## amorphous Ga-Zn oxide (Ga:Zn = 2:1), Ga atom (bonded to 4 O; 3.64 Å from the defect) at interstitial H (charge +1; as a hydroxyl; nearest metals Ga at 2.3 Å, Zn at 2.4 Å, Ga at 2.5 Å, Ga at 2.5 Å and Zn at 2.6 Å)
DFT-r2SCAN results
remark: not checked against measurements; a learned potential made the glass; without the cell's charged background, about 0.2 eV higher per unit of positive charge; with the core hole its sign may differ
Ga 1s binding energy shift without final-state effects, relative to the Ga average in the defect-free film: 0.16 eV
initial-state Ga 1s core-level binding energy shift relative to the same atom in the defect-free structure: 0.03 eV

## low-density amorphous InGaZnO4 (5.53 g/cm³), Ga atom (bonded to 4 O; 2.80 Å from the defect) at interstitial H (charge +1; as a hydroxyl; nearest metals Zn at 2.4 Å, Ga at 2.7 Å, Zn at 2.8 Å, Ga at 2.8 Å and Zn at 2.9 Å)
DFT-r2SCAN results
remark: not checked against measurements; a learned potential made the glass; without the cell's charged background, about 0.2 eV higher per unit of positive charge; with the core hole its sign may differ
Ga 1s binding energy shift without final-state effects, relative to the Ga average in the defect-free film: 0.15 eV
initial-state Ga 1s core-level binding energy shift relative to the same atom in the defect-free structure: 0.05 eV

## amorphous oxide with a metal composition of In:Ga:Zn = 1:3:6, Ga atom (neighbours O at 1.83, 1.85, 1.90 and 1.91 Å; nearest metal Zn at 2.93 Å), sample 5, generated by quenching, no defect introduced
DFT-r2SCAN results
remark: not checked against measurements; a learned potential made the glass
Ga 1s binding energy shift without final-state effects, relative to the Ga average in the defect-free film: 0.08 eV

## amorphous Ga-Zn oxide (Ga:Zn = 5:1), Ga atom (bonded to 5 O; 3.18 Å from the defect) at an O vacancy (charge 0; the missing O was bonded to 2 Ga and 1 Zn; nearest metals Ga at 1.4 Å, Ga at 1.6 Å, Zn at 2.3 Å, Ga at 2.8 Å and Ga at 3.2 Å)
DFT-r2SCAN results
remark: not checked against measurements; a learned potential made the glass; with the core hole its sign may differ
Ga 1s binding energy shift without final-state effects, relative to the Ga average in the defect-free film: -0.36 eV
initial-state Ga 1s core-level binding energy shift relative to the same atom in the defect-free structure: -0.06 eV